| compound | case | theory | remark | result |
|---|---|---|---|---|
| a-SiO2 with a surface OH coverage of 4.1 per nm² | reaction O-H* + Ru(dmpd)2 → O-Ru(dmpd)* + Hdmpd (Ru(dmpd)2 = bis(2,4-dimethylpentadienyl)ruthenium) at a full inhibitor layer of (dimethylamino)trimethylsilane (bound by SiMe3(NMe2) + H* → SiC3H9* + C2H7N; 2.8 per nm²), less one molecule per cell,, surface cell area 1.45 nm² | optB88-vdW//r²SCAN+rVV10 | not checked against measurements; one patch of a glass that a learned potential made; the slab has a lower form | ETS relative to the separated reactants 0.21 eV; activation barrier from the adsorbed state 1.23 eV; shift of the transition-state energy by the inhibitor, inhibited less uninhibited surface, each at its best site 0.48 eV; energy of the adsorbed products relative to the separated reactants -0.16 eV; reaction energy including product desorption, relative to the separated reactants 0.71 eV |
| amorphous Si3N4 with 4.3 NH2 and 4.3 NH per nm² | reaction [C6H4N3]* + Ru(tmm)(CO)3 → [C6H4N3]Ru(tmm)(CO)2* + CO (Ru(tmm)(CO)3 = tricarbonyl(trimethylenemethane)ruthenium) at a full inhibitor layer of benzotriazole (bound by benzotriazole + NH2* → C6H4N3* + NH3; 3.4 per nm²), less one molecule per cell,, 1.16 nm² cell | ωB97M-V//r²SCAN+rVV10 | not checked against measurements; from a constrained structure, not a true saddle; its edge-sharing tetrahedra may be unusually reactive; one patch of a glass that a learned potential made; the slab has a lower form | ETS relative to the separated reactants 1.03 eV; activation barrier from the adsorbed state 1.85 eV |
| pristine Ru(0001) | reaction Ru(tmm)(CO)3 → Ru(tmm)(CO)2* + CO* (Ru(tmm)(CO)3 = tricarbonyl(trimethylenemethane)ruthenium) at a full inhibitor layer of 1,2,4-triazole (bound by triazole → C2H3N3*; 3.8 per nm²), less one molecule per cell,, surface cell area 1.57 nm² | r²SCAN+rVV10 | not checked against measurements; the inhibitors move aside, over an unknown barrier; the top may be a constrained point on the way into the layer | ETS relative to the separated reactants -0.85 eV; shift of the transition-state energy by the inhibitor, inhibited less uninhibited surface, each at its best site 3.09 eV |